When Ca2PdPt [Fm-3m] is calculated with r2SCAN meta-GGA, the volume is 21 Å³/atom. We ran HSE06 hybrid DFT on LaSi2Sb [P4/mmm, #123] and found that its volume is 22 Å³/atom. When chalcopyrite magnesium germanium phosphide is calculated with r2SCAN+D3(BJ)-ATM, the volume is 22 Å³/atom. We ran PET-OMAD-S (machine-learned potential) on Cu3SrBa2O6 [C2/m, #12] ((100) biaxial strain, ε = +2.4%) and found that its volume is 15 Å³/atom.